DFT results

ScAu5 (P-62m), Cu substituting for Au (next to 10 Au and 2 Sc), 1 in 30 by DFT-HSE06 (remark: doubtful: it includes the strain energy of another functional's geometry) -> substitution energy 0.04 eV
Ti4Ru5Ga(1 1 0) (No. 123), film thickness 6.5 Å by HSE12s (remark: doubtful: it includes the strain energy of another functional's geometry) -> surface energy 3.00 J/m2
Sr2ScTaO6 (C2/m), Ba substituting for Sr, 1 in 6 by r²SCANh -> computed widest gap near the Fermi level 4.781 eV, computed gap between filled and empty levels 4.781 eV
ordered Sn0.2Si0.8 (No. 8), B substitutional on Si (site 2 of 5), site fraction 1/24 by DFT-HSE06 (remark: doubtful: it includes the strain energy of another functional's geometry) -> substitution energy 1.03 eV